Simulation summary

| Formula | Space group | System | Method | Remark | Result |
|---|---|---|---|---|---|
| single In adatom on α-cristobalite SiO2(101) with 4.9 single silanols per nm² | - | unreacted with the surface | rev-vdW-DF2 | the same calculation in r2SCAN+rVV10 missed its lab check | single-atom adsorption strength relative to the gas-phase atom (higher = more strongly bound) 0.61 eV |
| GaH2⁺ + F + 2e⁻ channel in electron ionization of gaseous GaH2F | - | - | CCSD(T)//ωB97X-D3(BJ) | not checked against measurements | thermodynamic energy threshold E_thr at 0 K 12.74 eV |
| electron-impact dissociative attachment of MoOI2 gas forming MoI2 and O⁻ | - | - | PBE0-D3(BJ)//ωB97X-D3(BJ) | not checked against measurements | thermodynamic energy threshold E_thr at 0 K 4.99 eV |
| GaAs | F-43m | P on As's site at the extrinsic stacking fault on (111), charge 0 | r2SCAN (VASP) | - | Bader charge of P at the site nearest the fault plane -0.8 e; d_min(P–Ga) at the site closest to the fault plane 2.394 Å; P off-site displacement (site nearest the fault plane) 0.00 Å; QTAIM charge of P at a site remote from the fault -0.8 e; smallest phosphorus–gallium separation well away from the fault 2.394 Å; P off-site displacement (far from the fault plane) 0.00 Å |
| the reaction Al(Me-amd)(C2H5)* → Al(Me-amd)* + C2H5* on Al-terminated RuAl(100) | - | Me-amd: N,N'-dimethylacetamidinate | r2SCAN+rVV10//rev-vdW-DF2 | the same calculation in rev-vdW-DF2 missed its lab check | reaction barrier measured from the adsorbed reactant 1.08 eV |
| SiH2I2 adsorbed on bare Si0.5Ge0.5(100), with buckled dimers (p(2×2)) | - | coverage 0.82 per nm², intact | r2SCAN+rVV10 | one random arrangement of the alloy; at best metastable, as a reacted form is lower in r2SCAN+rVV10 | surface deformation energy 0.12 eV; adsorbate strain energy (distortion/interaction analysis) 0.04 eV; interaction energy of adsorbate and substrate frozen in their adsorbed geometries -0.96 eV; nonlocal dispersion component of E_ads -0.36 eV; change in zero-point vibrational energy on adsorption 0.00 eV; top harmonic vibrational wavenumber of the adsorbate 2284 cm^-1 |
| Te-substituted anatase TiO2 (4 Te on Ti sites per 8 formula units) | - | one quasi-random cell, stress-free, space group P1, the ideal anatase cell's axes a ≤ b | r2SCAN+rVV10 | this method missed its lab check; the anatase cell is partly reconstructed; functionals give different forms of the anatase cell; the cell is polar, so this may be a frozen ferroelectric's response | a-axis soft-mode frequency 62 cm^-1; frequency of the soft mode polarized along b 105 cm^-1; soft-mode frequency ω_s in the c direction 62 cm^-1; soft-mode share of the a-axis lattice permittivity 0.16; b-axis soft-mode contribution normalized to the b-axis ionic dielectric constant 0.15; Δε_soft/ε_ion along c 0.35 |
| AlN(10-10), with one OH on each top Al and one H on each top N, after replacing 6.5 OH per nm² by F | - | 0.93 nm² cell | r2SCAN+rVV10 | from a provisional projection; the starting surface has a lower form | mean F-Al ICOHP for added fluorine bonded to 1 Al -7.71 eV; mean ICOBI per F–Al bond, added F with 1 Al neighbors 0.62 |
| MgPd5P | P4/mmm | - | r2SCAN + Boltzmann transport | this method missed its lab check | phonon-limited electrical resistivity along a at 673 K 30.1 uOhm cm; electron-phonon resistivity at 673 K along [001] 20.6 uOhm cm; orientationally averaged phonon-limited resistivity at 673 K 26.1 uOhm cm |
| bare Mo(110) | - | C atom (bonded to H, 2 C and Ru; one of 2 alike) of intact adsorbed RuCp2, coverage 0.89 per nm² | PBEsol ΔSCF on r2SCAN+rVV10 geometries | its lab check passed, but had no case like this; partly dissociated, with a bond stretched by over 18% | binding energy of the C 1s photoemission line (zero at the Fermi level, calibrated using one measured line) 284.29 eV |
| Al(C2H5)Cl2* → AlCl2* + C2H5* on Al/Rh-terminated RhAl(110) | - | - | RPBE//rev-vdW-DF2 | this method puts whole depositions too far uphill | energy change of the surface reaction, each species adsorbed on its own 0.02 eV |
| amorphous In-Ga-Zn oxide (In:Ga:Zn = 3:1:2) | - | In atom (bonded to 5 O; 3.52 Å from the defect) at interstitial H (charge +1; as a hydroxyl; nearest metals In at 2.6 Å, In at 2.6 Å, In at 2.7 Å, Ga at 2.8 Å and Ga at 2.9 Å) | HSE06 on r2SCAN geometries | such values missed their lab check, which had only other elements; a learned potential made the glass | C_Q (e²qQ/h) of ¹¹⁵In 355 MHz |
| surface reaction CH3OH_ads → CH3O_ads + H_ads on single-crystal Ir(111) | - | - | rev-vdW-DF2 | this method missed its lab check | reaction barrier measured from the adsorbed reactant 0.70 eV; transition-state energy referenced to the vapour-phase reactant 0.00 eV |
| SiMe4 adsorbed on Ge(100)-(2×1), with one Cl on each dimer atom | - | coverage 0.78 per nm², intact | rev-vdW-DF2//r2SCAN+rVV10 | not checked against measurements | adsorption energy, defined as E(adsorbate/surface) − E(surface) − E(free adsorbate) -0.25 eV |
| clean W(110) | - | reaction thiophene → C4H4S* (with its ring open), 1.13 nm² cell | RPBE//r2SCAN+rVV10 | not checked against measurements | reaction energy with the products still adsorbed, referenced to the separated reactants -2.71 eV |
| hydrogen interstitial close to the amorphous HfO2/amorphous In3GaZn2O8 interface | - | 5.6 Å into the amorphous HfO2 from interface 2, bonded to 1 Hf + 1 O at charge +1, bonded to 2 Hf at charge -1 | DFT-HSE06 | one site in one model | net spin magnetic moment in charge state +1 0.00 Bohr magnetons; shortest bond length of the H atom, to O, charge state +1 0.982 Å; net atomic charge on the H atom from IAO population analysis, charge state +1 0.37 e |
| the reaction CH3NC* → CH2NC* + H* on Cu(111) | - | - | harmonic transition-state theory on RPBE//rev-vdW-DF2 | - | lg(k_fwd/s⁻¹) at 200 °C -3.8; lg(k_fwd/s⁻¹) at 300 °C -1.0; lg(k_fwd/s⁻¹) at 400 °C 0.9; 300 °C reverse rate constant per site at unit coverages, log10(k/s⁻¹) 5.8 |
| surface reaction CH3C(CH2)OH_ads → CH3C(CH)OH_ads + H_ads on single-crystal Rh(211) | - | - | harmonic transition-state theory on optB88-vdW//rev-vdW-DF2 | the same calculation in rev-vdW-DF2 missed its lab check on barriers | lg(k_fwd/s⁻¹) at 200 °C 9.1; lg(k_fwd/s⁻¹) at 300 °C 9.8; lg(k_fwd/s⁻¹) at 400 °C 10.4; 300 °C reverse rate constant per site at unit coverages, log10(k/s⁻¹) 8.2; log10 of the reaction probability per gas-surface collision at 300 °C 0.0 |
| the gas-phase oxidative addition RhCl(PF3)2 + N2H4 → Rh(NH2)2Cl(PF3)2 | - | - | ωB97X-D3(BJ) | a structure keeps a stray imaginary mode | entropy of activation at 298 K and 1 bar relative to the separated reactants on the triplet path -160.0 J/(mol K); ΔZPVE from separated reactants to the transition state on the triplet PES -5.6 kJ mol⁻¹ |
| (-111) crystal plane of beta-phase ZrF4, as a surface | - | reaction Zr* + F* + HBr(g) → ZrBr* + HF(g) at a top Zr atom (originally bonded to 6 F), 1.80 nm² cell | rev-vdW-DF2//r2SCAN+rVV10 | not checked against measurements | ΔE_rxn for the ligand-uptake step 0.30 eV |
| a-In–Ga–Zn–O with cation ratio In:Ga:Zn = 2:2:1 | - | O atom (neighbours Ga at 1.82 Å (which has 4 O), Ga at 1.97 Å (4 O), In at 2.13 Å (6 O), Zn at 2.30 Å (5 O)), defect-free, quenched sample 4, 1 eV broadening, energy scale calibrated to ZnO's measured peak | r2SCAN with half a core hole | not checked against measurements; a learned potential made the glass | cross section at the 1st of 4 maxima in the O K-edge NEXAFS spectrum 1.07 Mb; O K-edge XAS peak cross-section (peak 2 of 4) 0.99 Mb; σ_peak (O K-edge XAS, peak 3 of 4) 0.60 Mb; σ_peak (O K-edge, peak 4 of 4) 0.53 Mb |
| reaction GeCl2(C2H4)(g) + e⁻ → GeCl(C2H4)⁻(g) + Cl(g) | - | - | B2GP-PLYP-D3(BJ)//ωB97X-D3(BJ) | not checked against measurements | thermodynamic energy threshold E_thr at 0 K 1.73 eV |
| Zn(Me-amd) adsorbed on Co(0001) | - | Me-amd: N,N'-dimethylacetamidinate | RPBE//rev-vdW-DF2 | the same calculation in rev-vdW-DF2 missed its lab check; some starts fell apart, so it may be short-lived | reaction energy to form it from solid zinc and gaseous CH4, NH3 and H2 5.31 eV |
| ZrO2(-111) (monoclinic, hydroxylated, bridging OH at 4.5 nm⁻²) | - | surface O atom (bonded to 2 H and Zr; donating an H bond to S; 0.5 Å above the adsorbate-free surface's top heavy atom) beside reacted MeSH (split into CH3S (on Zr) and H (on O)), coverage 0.75 per nm² | HSE06 ΔSCF on r2SCAN+rVV10 geometries | its lab check passed, but had no case like this; other products may be lower | E_B(O 1s) (adsorbate-free surface E_vac = 0, calibrated to one experimental line) 537.83 eV; ΔBE(O 1s) vs. the substrate peak 3.20 eV |